Simulation summary

- Sn2SSe3 (Pmn21), sheet, 1 layer: HSE06+D3 energy of cleavage 0.21 J/m^2
- TaVSn₂Se₈ (P-1): HISS maximum local spin moment 1.942 μB